Computed values

* (101) facet of SiO2 (α-cristobalite) terminated by NH2 at an areal density of 4.9 nm⁻², band of the antisymmetric N-H stretch of NH2 bonded to Si (2 modes per cell) at the reacting site after the step N-H* + HfCl4 → N-HfCl3* + HCl, 1.6 nm² supercell: r2SCAN+rVV10 (remark: one of several forms of this termination; the product may have lower forms) mean length of the stretching bonds 1.014 Å, Cartesian force constant between the bond's two atoms (along the bond) 41.1 eV/Å²